Task: estimate the LAK + Boltzmann transport with a constant relaxation time result for cementite-type Pd3Si (r2SCAN structure, axes c < a < b) (remark: the same calculation in r2SCAN missed its lab check on Hall coefficients for a constant mean free path).
Answer: ordinary low-field Hall coefficient RH for B ∥ a at 295 K (negative for electrons) 12.7 ×10⁻¹⁰ m³/C, ordinary Hall effect (OHE) coefficient in a weak b-axis magnetic field at 295 K (negative for electrons) -10.2 ×10⁻¹⁰ m³/C, ordinary weak-field Hall coefficient at 295 K with the field along the c axis (negative for electron-like carriers) 9.22 ×10⁻¹⁰ m³/C and direction-averaged ordinary low-field Hall coefficient RH at 295 K (negative for electrons) 3.92 ×10⁻¹⁰ m³/C